Computed values

We ran HSE on ZnRu2Y3 (P4/mmm) and found that its calculated band gap is 0.0 eV.
We ran GGA-PBEsol on BiRuLa3 (R3m) and found that its calculated band gap is 0.0 eV.
We ran HSE on AgYAs (P-6m2) (keeping the YPdAs lattice) and found that its calculated band gap is 0.0 eV.
We ran HSE on ZnPtNbLi (F-43m) and found that its calculated band gap is 0.9 eV.